Computed values

hydroxylated hexagonal La<sub>2</sub>O<sub>3</sub>(0001) (rearranged, surface OH) with 3.3 HCl/nm² adsorbed, removal of one surface atom as H2O(g), 1.20 nm² slab cell by RPBE//r2SCAN+rVV10 (remark: not checked against measurements; a rebuilt layer, which a real surface needn't reach; an upper bound) -> removal energy (at the easiest site found, with any ligands taken from the surface) 1.79 eV
originally adsorbate-free Si(100) with buckled dimer rows in p(2×2) order, with 3.4 I nm⁻² added by adsorption, removal of one surface atom as SiI2(g), 1.18 nm² slab cell by HSE06//r2SCAN+rVV10 (remark: not checked against measurements; an upper bound) -> removal energy (at the easiest site found, with any ligands taken from the surface) 5.33 eV
4H-SiC(11-20) with 18.6 F per nm² adsorbed onto the initially bare surface, removal of one surface atom as CF4(g), 1.07 nm² slab cell by r2SCAN+rVV10 (remark: not checked against measurements; a rebuilt layer, which a real surface needn't reach; an upper bound) -> removal energy (at the easiest site found, with any ligands taken from the surface) 6.84 eV
Cl-terminated Ge(111) (one Cl per top Ge) with 21.7 O per nm² adsorbed, removal of one surface atom as GeO(g), 1.25 nm² slab cell by r2SCAN+rVV10 (remark: not checked against measurements; a rebuilt layer, which a real surface needn't reach; an upper bound) -> removal energy (at the easiest site found, with any ligands taken from the surface) 7.49 eV
initially unpassivated iridium (111) surface with hydrogen adsorbed to an areal density of 15.7 atoms/nm², removal of one surface atom as IrH(g), 0.76 nm² slab cell by rev-vdW-DF2//r2SCAN+rVV10 (remark: not checked against measurements; an upper bound) -> removal energy (at the easiest site found, with any ligands taken from the surface) 8.31 eV
rearranged form of bare C54-TiSi2(001), after adsorbing 11.5 Br per nm², removal of one surface atom as SiBr4(g), 1.57 nm² cell by rev-vdW-DF2//r2SCAN+rVV10 (remark: not checked against measurements; a rebuilt layer, which a real surface needn't reach; an upper bound) -> removal energy (at the easiest site found, with any ligands taken from the surface) 1.23 eV
initially unpassivated rhodium (111) surface with oxygen adsorbed to an areal density of 16.1 atoms/nm², removal of one surface atom as RhO2(g), 0.75 nm² slab cell by rev-vdW-DF2//r2SCAN+rVV10 (remark: not checked against measurements; an upper bound; its electronic state is in doubt; r2SCAN+rVV10's magnetism here may be an artefact) -> removal energy (at the easiest site found, with any ligands taken from the surface) 3.69 eV
SrTiO<sub>3</sub>(001) (tetragonal, SrO-terminated), bare before adsorption of 2.5 HF per nm², removal of one surface atom as SrF2(g), 1.21 nm² slab cell by rev-vdW-DF2//r2SCAN+rVV10 (remark: not checked against measurements; an upper bound) -> removal energy (at the easiest site found, with any ligands taken from the surface) 4.35 eV
initially bare monoclinic HfO<sub>2</sub> (-111) surface at a HBr coverage of 10.7 nm⁻², removal of one surface atom as H2O(g), 1.31 nm² slab cell by HSE06//r2SCAN+rVV10 (remark: not checked against measurements; a rebuilt layer, which a real surface needn't reach; an upper bound) -> removal energy (at the easiest site found, with any ligands taken from the surface) 1.01 eV
initially bare GaAs(110), after adsorbing 4.4 HBr per nm², removal of one surface atom as GaBr3(g), 1.35 nm² cell by HSE06//r2SCAN+rVV10 (remark: not checked against measurements; an upper bound) -> removal energy (at the easiest site found, with any ligands taken from the surface) 2.97 eV